Calculated properties

cubic InN, (110) facet, t_film = 10.6 Å
functional: PBEsol
electron affinity: 4.86 eV
experiment: InN (P63mc): electron affinity 5.8 eV (approximate value)

InP, (110) slab, film thickness ~8 Å
functional: PBE
electron affinity: 3.89 eV

wurtzite AlP, (10-10) facet, t_film = 6.7 Å
functional: HSE06
electron affinity: 3.65 eV

α-cristobalite SiO2, (001) facet, t_film = 8.9 Å
functional: PBE0@PBE
electron affinity: 3.40 eV
experiment: SiO2 (amorphous): electron affinity 0.9 eV (300 K, approximate)

CdZnS2 [P3m1], (11-20) surface, 5.9 Å film
functional: HSE06@PBE
electron affinity: 3.51 eV

CuPt-ordered InGaSb2, (11-20) facet, t_film = 6.7 Å
functional: r2SCAN
electron affinity: 4.51 eV

In3P2Sb [Imm2], (010) facet, t_film = 12.9 Å
functional: AM05
electron affinity: 3.85 eV

GaAl4Sb5 [Imm2], (010) facet, t_film = 10.9 Å
functional: LAK
electron affinity: 3.97 eV

Al4AsSb3 [R3m], (11-20) surface, 10.7 Å film
functional: SCAN
electron affinity: 4.36 eV

GeSiO4 [Cmmm], (010) facet, t_film = 6.2 Å
functional: PBE+D3
electron affinity: 5.64 eV

Ge5Si2C [P3m1], (11-20) surface, 9.4 Å film
functional: r2SCAN
electron affinity: 4.53 eV

Ge2Sb2Se5, sheet
functional: rev-vdW-DF2
electron affinity: 4.71 eV

MoSeTe [P63mc], sheet, 1 layer
functional: PBE
remark: doubtful
electron affinity: 4.11 eV

GeSi3 [C2/m], (001) facet, H-terminated 6.7 Å slab
functional: HSE06@PBE
electron affinity: 3.19 eV

m-HfO2, (001) facet, t_film = 10.6 Å
functional: LDA
electron affinity: 3.57 eV
experiment: HfO2 (phase not stated): electron affinity 2.7 eV

HfTiO4 [I41md], (110) facet, t_film = 9.4 Å
functional: PBEsol
electron affinity: 4.64 eV